{"formula": "ZnScInF6", "sg": "P312", "xc": "r²SCAN", "pressure derivative of the band gap [meV/GPa]": -221, "calculated volumetric deformation potential of the energy gap [eV]": 6.95, "calculated V(∂Eg^dir/∂V) [eV]": 6.58, "inverse volume compressibility [GPa]": 31.5}
{"formula": "HfSeS", "sg": "C2/m", "xc": "r²SCAN+rVV10 shifted to the HSE06 gap", "calculated optical absorption onset relative to Eg [eV]": 0.38, "photon energy hν at the 10 per micron onset of direct absorption [eV]": 2.46, "coefficient of direct absorption for 589 nm light [per μm]": 1.5, "η_max of an ideal 0.5 μm thick solar cell (direct transitions only) [%]": 20.8}
{"formula": "NiPtAu2Sn6", "sg": "P21/c", "xc": "r²SCAN", "formation energy [eV atom⁻¹]": -0.17}
{"formula": "KSF5", "sg": "Pnma", "xc": "r²SCAN", "ΔE_hull [meV per atom]": 0.0, "atomization energy per atom [eV atom⁻¹]": 3.30, "crystallographic density Dx [g/cc]": 2.64}
{"formula": "Sc2CoZn", "sg": "P4/mmm", "xc": "r²SCAN", "number of 3d electrons per scandium atom in filled states": 2.1, "scandium 3d band centre (filled states only, Fermi level at zero) [eV]": -1.65, "number of 3d electrons per cobalt atom in filled states": 7.9, "cobalt 3d band centre (filled states only, Fermi level at zero) [eV]": -1.97, "number of 3d electrons per zinc atom in filled states": 9.9, "zinc 3d band centre (filled states only, Fermi level at zero) [eV]": -7.17}
{"formula": "Pr2ReO5", "sg": "I4/m", "xc": "r²SCAN", "formation energy [eV atom⁻¹]": -2.97}
{"formula": "Sc5Ni2Ga5", "sg": "C2/m", "xc": "r²SCAN", "CIE L*": 77, "color coordinate a*": -1, "CIE b*": 0.00, "C* (CIELAB color)": 1}
{"formula": "Zr3N2S", "sg": "P63/mmc", "xc": "r²SCAN", "average Bader volume per Zr atom [Å^3]": 12.4, "average Bader volume per N atom [Å^3]": 12.8, "average Bader volume per S atom [Å^3]": 20.1}
{"formula": "YAgCdCl6", "sg": "P-31c", "xc": "r²SCAN+rVV10", "hole effective mass mh* in the (001) plane [m_e]": 3.1, "hole effective mass along c [m_e]": 2.2}
{"formula": "BaYAuSe3", "sg": "P21/m", "xc": "r²SCAN+rVV10", "barium electric field gradient (Vzz) [×10²¹ V/m²]": 3.67, "asymmetry parameter η of the Ba EFG tensor": 0.15, "Ba NQCC (absolute value) [MHz]": 20.9, "highest-frequency Ba NQR line [MHz]": 10.5, "yttrium electric field gradient (Vzz) [×10²¹ V/m²]": -2.35, "asymmetry parameter η of the Y EFG tensor": 0.91}
{"formula": "MgIn2Se4", "sg": "I-42m", "xc": "r²SCAN+rVV10", "hole effective mass mh* in the (001) plane [m_e]": 0.70, "hole effective mass along c [m_e]": 1.0}
{"formula": "Mg2Au3Zn", "sg": "P4/mmm", "xc": "r²SCAN", "plasma frequency ωp [eV]": 8.10, "root-mean-square Fermi velocity [×10⁵ m/s]": 13.1, "ρλ [×10⁻¹⁶ Ω m²]": 10.1, "lowest plasma frequency ωp [eV]": 7.16, "highest plasma frequency ωp in any direction [eV]": 8.53, "electrical resistivity times electron mean free path (ρ·λ) for transport along the best axis [×10⁻¹⁶ Ω m²]": 9.25}